Simulation summary

## O vacancy at the 180° domain boundary on the (100) plane in polar Pca2₁ HfO2, with the tetragonal pattern reversed and the polar layers in register, charge +1, defect at (0.25, 0.75, 0.25) of the non-polar parent's cell, 3-fold O site, one defect per 51 Å² of wall, wall moving with oxygen crossing the cation plane
PBEsol on r²SCAN+rVV10 geometries results
remark: not checked against measurements
pristine-wall migration barrier for the same area of wall: 0.103 eV

## O vacancy at the 180° domain boundary on the (110) plane in polar Pca2₁ Hf0.5Zr0.5O2, with the tetragonal pattern reversed and the polar layers in register, cations ordered in planes that alternate along c, charge +2, defect at (0.25, 0.75, 0.25) of the non-polar parent's cell, 3-fold O site, one defect per 74 Å² of wall, wall moving with oxygen crossing the cation plane
r²SCAN+rVV10 results
remark: not checked against measurements; depends on the cell's width
pristine-wall migration barrier for the same area of wall: 0.245 eV

## polar orthorhombic Pca2₁ HfO2 with Y on an Hf site paired with a vacant O site at the 180° domain wall on (010), same tetragonal distortion in both domains, no polar-layer offset, q = +1, complex at nonpolar parent coordinates (0, 0, 0) and (0.25, -0.25, 0.25), 3-coordinate O site, 53 Å² of DW per complex, DW motion without O leaving its cation tetrahedron
r²SCAN on r²SCAN+rVV10 geometries results
remark: not checked against measurements
pristine-wall migration barrier for the same area of wall: 0.282 eV

## La in place of Hf paired with a vacancy of O at the 180° domain wall on (010) in polar orthorhombic (Pca21) HfO2, with the tetragonal pattern kept and the polar layers in register, charge +1, defect at (0, 0, 0) and (-0.25, -0.25, -0.25) of the non-polar parent's cell, 3-fold O site, one defect per 53 Å² of wall, wall moving with oxygen staying in its cation tetrahedron
PBEsol on r²SCAN+rVV10 geometries results
remark: not checked against measurements
pristine-wall migration barrier for the same area of wall: 0.234 eV